First-principles data

## reaction Co(CO)3(NO)(g) + 2 SiH4(g) → CoSi2(s) + 3 CO(g) + 3/2 H2(g) + NH3(g) + H2O(g)
RPBE//rev-vdW-DF2 results
remark: this method missed its lab check, putting depositions too far uphill
ΔEel for the reaction: -1.83 eV
reaction free energy at 200 °C with each gas at 1 bar: -3.72 eV
reaction free energy at 300 °C with each gas at 1 bar: -4.14 eV
reaction free energy at 400 °C with each gas at 1 bar: -4.57 eV

## InGaZnO₄ in a low-density amorphous state at 5.53 g/cm³, Ga atom (bonded to 4 O; 3.39 Å from the defect) at interstitial H (charge -1; as a hydroxyl; nearest metals Zn at 2.4 Å, Zn at 2.5 Å, Zn at 2.6 Å, In at 3.3 Å and Ga at 3.4 Å)
r2SCAN results
remark: such values missed their lab check; a learned potential made the glass; it may ionize in a larger cell; metals trap two of the electrons, and in HSE06 such forms are almost never as stable as charge +1; includes a lasting rearrangement of the glass
⁷¹Ga NMR quadrupolar coupling parameter C_Q: -11.7 MHz
asymmetry parameter η of the electric field gradient tensor: 0.69

## bare silicon (001) wafer surface, 2×1 reconstructed, reaction AsH3(g) → AsH2* + H* (dissociative adsorption; AsH2 goes to the Si atom and H to the P atom) at the two atoms of one dimer (bare Si and bare P), in-plane supercell area 2.36 nm²
rev-vdW-DF2//r2SCAN+rVV10 results
remark: r2SCAN+rVV10 missed its lab check on barriers; the adsorbed state is at another site
activation energy from the adsorbed state: 0.83 eV

## wurtzite ZnO with Mg on 50% of the cation sites, with the dopants filling whole columns along c, stress-free, Zn24Mg24O48 cell, single domain
LDA results
remark: not checked against measurements
e33: 1.52 C/m2
e31: -0.67 C/m2
e15: -0.48 C/m2
e31,f piezoelectric coefficient of a substrate-clamped film: -1.55 C/m2

## the aqueous cleavage of the Si-Si bond of SiH(OSiH3)(SiH3)-SiH3 (a cluster model of silicon's native oxide) by F⁻, 3 further explicit waters, etchant at 1 mol/L, associative path
r2SCAN-D4/SMD//B3LYP-D4 results
remark: this method missed its lab check; the change with temperature is unreliable; B3LYP-D4 and ωB97M-V disagree, so the saddle may be misplaced
log10 of the Eyring rate constant per bond (s⁻¹) at 80 °C and 1 M etchant: 1.1

## 6-fold site of α-AlF₃(01-12), ligand transfer F* + SiCl4 → Cl* + SiFCl3, which hands Cl to a top Al atom (originally bonded to 6 F; already with 2 Cl in place of as many F), 1.92 nm² slab cell
ωB97M-V//r2SCAN+rVV10 results
remark: r2SCAN+rVV10 missed its lab check on barriers; other bonds change too; the ligand ends on another atom; the products lie above the transition state; the saddle covers only part of the step
effective barrier including desorption, defined as the largest rise from any state to a later state: 1.28 eV

## gas-phase dissociative ionization e⁻ + SnCl3(OtBu) → SnCl3⁺ + OtBu + 2 e⁻
B2GP-PLYP-D3(BJ)//ωB97X-D3(BJ) results
remark: not checked against measurements
reaction threshold energy from thermochemistry at 0 K: 11.95 eV

## β-Si₃N₄, N-site C adjacent to Si-site P, charge +1, spin 1/2, on the N site with 3 Si at a mean 1.73 Å, about Cs symmetry, nucleus: Si with 4 N at 1.73 to 1.75 Å, 3.4 Å from the atom with the most spin, mean of 2 alike
HSE06 results
remark: the isotropic part lacks core polarization
smallest-magnitude principal value of the ²⁹Si hyperfine tensor: 1.38 MHz
²⁹Si principal hyperfine coupling constant (intermediate in magnitude): 2.76 MHz
largest-magnitude principal component of A(²⁹Si): 2.87 MHz

## bare monoclinic HfO2(-111), ordered monolayer of the thiol C11H25NS (R-SH → RS* + H*, R = 11-aminoundecyl, H* on a surface anion), 4.58 molecules per nm², 2 per cell
BEEF-vdW on rev-vdW-DF2 geometries results
remark: this kind of calculation missed its lab check; such changes were mostly too negative; protons moved, so the layer isn't quite the equation's product
coating-induced vacuum level shift without band bending: -0.38 eV

## the reaction Al(CH3CH(CH2)CH3)2F* → Al(CH3CH(CH2)CH3)F* + CH3CH(CH2)CH3* on Al/Co-terminated CoAl(110)
r2SCAN+rVV10//rev-vdW-DF2 results
remark: this method puts whole depositions too far uphill; the slab's lower magnetic state isn't used
ΔE_rxn (species adsorbed separately): -0.41 eV

## amorphous phase of In-Ga-Zn-O with 1:1:2 cation stoichiometry, In atom (bonded to 5 O at 2.06 to 2.22 Å), defect-free quenched configuration #4
r2SCAN with semicore states results
remark: such values missed their lab check, which had only other elements; a learned potential made the glass
quadrupole coupling constant C_Q of ¹¹⁵In: -286 MHz

## single Au atom adsorbed on Au(111)
transition-state theory on PBEsol with r2SCAN+rVV10's prefactor results
remark: the same calculation in r2SCAN+rVV10 missed its lab check on barriers; only a scale, as the barrier is under 3 kT
hop frequency per pathway in the easiest direction at 400 °C: 1.2e+11 s⁻¹